{"formula": "Ta(CH3)3Cl2(a) → Ta(CH3)3Cl(a) + Cl(a) on Si-terminated TaSi2(10-12) predosed to a coverage of 6.5 I atoms/nm²", "case": "1.53 nm² cell", "xc": "harmonic transition-state theory on RPBE//rev-vdW-DF2", "remark": "the surface itself rearranges; an adsorbed state may be short-lived; the saddle has no imaginary mode on a rigid slab; the layer rearranges into a higher form than its reference, and a lower one may exist; the search may have missed a lower arrangement of the layer; the saddle is mainly another motion than the bond's breaking; may be too fast, as any rise to the separated fragments isn't counted; the reactant is unbound in this method, so this means little", "log10 of the forward rate constant in s⁻¹ (200 °C)": -19.0, "log10 of the forward rate constant in s⁻¹ (300 °C)": -13.9, "log10 of the forward rate constant in s⁻¹ (400 °C)": -10.4}
{"formula": "the reaction SiHCl3* → SiCl3* + H* on Si-terminated IrSi(011) (axes b < a < c) precovered with 7.6 Si per nm²", "case": "1.57 nm² cell", "xc": "harmonic transition-state theory on RPBE//rev-vdW-DF2", "remark": "may be too fast, as any rise to the separated fragments isn't counted; the reactant is unbound in this method, so this means little", "log10 of the forward rate constant in s⁻¹ (200 °C)": 8.1, "log10 of the forward rate constant in s⁻¹ (300 °C)": 8.8, "log10 of the forward rate constant in s⁻¹ (400 °C)": 9.2}
{"formula": "step NH3* + F* → NH2* + HF* on Rh(111) with a preadsorbed F coverage of 11.9 nm⁻²", "case": "1.01 nm² cell", "xc": "harmonic transition-state theory on RPBE//rev-vdW-DF2", "remark": "the barrier may be too high, as the path starts above the reactants' lowest state; the saddle has no imaginary mode on a rigid slab", "log10 of the forward rate constant in s⁻¹ (200 °C, per site at unit coverages)": -0.2, "log10 of the forward rate constant in s⁻¹ (300 °C, per site at unit coverages)": 2.2, "log10 of the forward rate constant in s⁻¹ (400 °C, per site at unit coverages)": 3.9}
{"formula": "HCOOH* dissociation into HCO* and OH* on O-precovered Mo(110) (10.7 O/nm²)", "case": "1.12 nm² cell", "xc": "harmonic transition-state theory on r2SCAN+rVV10//rev-vdW-DF2", "remark": "the same calculation in rev-vdW-DF2 missed its lab check on clean surfaces' barriers; the layer rearranges into a lower form than its reference; the layer has a lower arrangement that the search missed; the barrier may be far too high, as the path may not begin at the reactant's lowest pose; counts from the reactant's rearranged layer; the top may be too high, as its layer is in a higher form than the reactant's", "log10 of the forward rate constant in s⁻¹ (200 °C)": 7.7, "log10 of the forward rate constant in s⁻¹ (300 °C)": 8.6, "log10 of the forward rate constant in s⁻¹ (400 °C)": 9.2}